When Cd4SSe2Te (I-42m) is calculated with r2SCAN+D4, the mh* (harmonic average over directions) is 0.265 m_0.
When a freestanding sheet of Sb6S4Se2Te3 (Cm) (1-layer slab) is calculated with r2SCAN+rVV10, the mh* (harmonic average over directions) is 0.351 m_0.
We ran HISS on a sheet of CoO8Cl2 (R-3) (2 layers) and found that its mh* (harmonic average over directions) is 3.295 m_0 and its maximum spin magnetic moment on a single atom is 2.740 μ_B.
We ran DFT-r2SCAN on a freestanding sheet of TiP2O6F2 (P-3m1) (2 ML) and found that its mh* (harmonic average over directions) is 1.288 m_0.
We ran N12 on a freestanding sheet of PbCdBr2I2 (C2/m) (3 ML) (remark: doubtful) and found that its mh* (harmonic average over directions) is 0.742 m_0.
We ran DFT-PBEsol on CsKNiCl5 (Imm2) and found that its mh* (harmonic average over directions) is 1.774 m_0, its max. Γ phonon freq. (computed cell) is 361.1 cm-1 and its maximum spin magnetic moment on a single atom is 0.647 μ_B.
We ran r2SCAN+D3(BJ) on a freestanding sheet of Mg2NiBr6 (C2/m) (2 ML) and found that its mh* (harmonic average over directions) is 0.822 m_0 and its maximum spin magnetic moment on a single atom is 1.553 μ_B.
We ran DFT-r2SCAN on Ga3Al2B3P8 (P222) and found that its mh* (harmonic average over directions) is 0.277 m_0.
We ran DFT-r2SCAN on a freestanding sheet of HfZrTi2S8 (C2/m) (2 ML) and found that its mh* (harmonic average over directions) is 0.220 m_0.
We ran DFT-PBEsol on BeCd4Se2S3 (C2) and found that its mh* (harmonic average over directions) is 0.282 m_0, its G_Hill is 21.83 GPa, its E_VRH is 58.67 GPa, its max. Γ phonon freq. (computed cell) is 522.5 cm-1, its enthalpy of mixing ΔH_mix from the I-4 end members BeCd4Se5 and BeCd4S5 is 4.266 meV per atom and its Poisson's ratio (Hill) is 0.344.
When CuAgZn4Al2Se8 (Cm) is calculated with DFT-r2SCAN, the mh* (harmonic average over directions) is 0.450 m_0 and the enthalpy of mixing ΔH_mix from the Pm end members AgZn2AlSe4 and CuZn2AlSe4 is 3.730 meV per atom.
We ran DFT-PBEsol on Cd4Si3GeP4As4 (P1) and found that its mh* (harmonic average over directions) is 0.159 m_0 and its enthalpy of mixing ΔH_mix from the Cc end members CdSiPAs and CdGePAs is 0.675 meV per atom.
We ran DFT-r2SCAN on scheelite-type lutetium orthovanadate and found that its mh* (harmonic average over directions) is 2.073 m_0.
We ran DFT-r2SCAN on Mg4HgSeTe4 (Imm2) and found that its mh* (harmonic average over directions) is 0.433 m_0, its G_Hill is 13.91 GPa, its E_VRH is 37.33 GPa, its Poisson's ratio (Hill) is 0.342, its vL (polycrystal) is 3.583 km/s and its shear sound speed (polycrystalline) is 1.757 km/s.
We ran r2SCAN+SOC on BaSrCa2Zn2N4 (Amm2) (remark: doubtful) and found that its mh* (harmonic average over directions) is 0.816 m_0.
When a freestanding sheet of ThOHCl (R-3m) (2 ML) is calculated with HSE06+D3(BJ) (remark: doubtful), the mh* (harmonic average over directions) is 4.498 m_0.
When Li2PbMnCl6 (R-3) is calculated with DFT-PBEsol, the mh* (harmonic average over directions) is 0.900 m_0, the G_Hill is 13.52 GPa, the E_VRH is 35.10 GPa, the single-crystal elastic constant C11 is 46.72 GPa, the single-crystal elastic constant C12 is 16.94 GPa and the single-crystal elastic constant C13 is 20.49 GPa.
When In2Sb2TeS5 (Cm) is calculated with HSE06+D3(BJ) (remark: doubtful), the mh* (harmonic average over directions) is 0.580 m_0.
We ran r2SCAN+D3(BJ)-ATM on ThZr2O6 (C2/m) (remark: doubtful) and found that its mh* (harmonic average over directions) is 1.286 m_0.
When CaMgP2Te6 (R3) is calculated with r2SCAN+D3(BJ) (remark: doubtful), the mh* (harmonic average over directions) is 0.843 m_0.
We ran vdW-DF3-opt1 on RbCl2F (P4/mmm) (remark: doubtful) and found that its mh* (harmonic average over directions) is 2.528 m_0.
When CuAgSb2S4 (Pmn2_1) is calculated with DFT (LDA), the mh* (harmonic average over directions) is 0.856 m_0.
When ScGeBiTe4 (R3m) is calculated with optB88-vdW, the mh* (harmonic average over directions) is 0.202 m_0.
We ran DFT-HSE06 on CsCaInBr6 (P312) (remark: doubtful) and found that its mh* (harmonic average over directions) is 5.349 m_0.
When SbAsN2O2 (P1) is calculated with mBJ (remark: doubtful), the mh* (harmonic average over directions) is 2.748 m_0.
We ran rSCAN on a freestanding sheet of Y2CI2 (R-3m) (1-layer slab) and found that its mh* (harmonic average over directions) is 0.362 m_0.
When Cu2AgInP2O8 (C2/m) is calculated with DFT-PBEsol (remark: doubtful), the mh* (harmonic average over directions) is 5.163 m_0.
We ran DFT (LDA) on a freestanding sheet of cobalt(III) chloride (CoCl3) (R-3) (2 ML) and found that its mh* (harmonic average over directions) is 2.708 m_0.
When NaTaBr6 (C2/m) is calculated with rVV10 (remark: doubtful), the mh* (harmonic average over directions) is 1.499 m_0.
When Au2BrI (P42cm) is calculated with rVV10, the mh* (harmonic average over directions) is 0.586 m_0, the G_Hill is 7.07 GPa, the E_VRH is 19.07 GPa, the single-crystal elastic constant C11 is 28.63 GPa and the single-crystal elastic constant C12 is 16.09 GPa.
When La4AlIn3Se8 (Cm) is calculated with DFT-r2SCAN, the mh* (harmonic average over directions) is 0.358 m_0 and the enthalpy of mixing ΔH_mix from the Pmc21 end members LaInSe2 and LaAlSe2 is 2.296 meV per atom.
When NaH2I (P21/m) is calculated with DFT (LDA) (remark: doubtful), the mh* (harmonic average over directions) is 1.229 m_0.